First-principles data

Formula  Symmetry  Theory  Rigidity modulus [GPa]  Modulus of elasticity in tension [GPa]
K2(NO2)(NO3)  P-1  r2SCAN meta-GGA  7  19